Calculated properties

Q: What does PET-OMAD-S (machine-learned potential) give for AgCuSe6 in C2/m (remark: doubtful: it includes the strain energy of another functional's geometry)?
A: The energy of formation is 0.06 eV per atom.

Q: What does PET-OMat-S (machine-learned potential) give for Ti2RuC in P6_3/mmc?
A: The energy of formation is -0.59 eV per atom.

Q: What does DFT (PBEsol) give for Pt3Ni4Sn in C2/m?
A: The energy of formation is -0.17 eV per atom.

Task: estimate the DFT (PBEsol) result for K2CaSnSe4 in P2/m.
Answer: energy of formation -1.10 eV per atom